Calculated properties

Within r²SCAN, the rosiaite-type lead metaantimonate(0001) surface is found to have a surface energy γ of 0.42 J/m².
Y2Pd2Ge3 (Cmcm) was studied in r²SCAN, where its bulk modulus B equals 112 GPa.
Within r²SCAN, FeNi2 (Immm, orthorhombic) is found to have a G-modulus of 85 GPa and a Young's modulus of 225 GPa.
Within the study of adsorption in HSE06+D4 (starting from r2SCAN+rVV10's structures), the ordered Cd0.5Zn0.5Te(102) surface (I-42d, tetragonal) is found to have an energy of adsorption of oxygen from D4-corrected HSE06 of 1.99 eV, an energy of adsorption of sulfur from D4-corrected HSE06 of 0.57 eV and a HSE06-D4 adsorption energy of O relative to that of S of 1.428 eV.
Co2TiIn (Fm-3m, cubic) was studied in r²SCAN, where its formation enthalpy equals -0.27 eV per atom.
Within HSE, InSe3 (P1, triclinic) is found to have a theoretical Eg^dir of 1.61 eV and a theoretical band gap in the presence of spin-orbit coupling of 1.48 eV.
Within r2SCAN+rVV10, MgAu7 (Fm-3m) is found to have a theoretical Eg of 0.00 eV.
Within r²SCAN, the Nb2AuAl3(11-22) surface (P63/mmc, hexagonal) is found to have an E_vac − EF of 4.34 eV.
The (100) surface of Hf4Co2In5 (P2/m) was studied in r²SCAN, where its surface energy γ equals 1.30 J/m².
A neutral Nb vacancy in InNbO4 (C2/m) was studied in r²SCAN, where its net moment change per monovacancy (ΔM_vac) equals 1 Bohr magnetons.
Within DD-r2SCANH with spin-orbit coupling, TlSrAsO4 (P212121, orthorhombic) is found to have an excess of the smallest direct bandgap over the fundamental bandgap at the DD-r2SCANH level of 0.12 eV.
Within r2SCAN+U, Li9V5Si2O16 (P-1) is found to have a theoretical Eg^dir of 1.34 eV.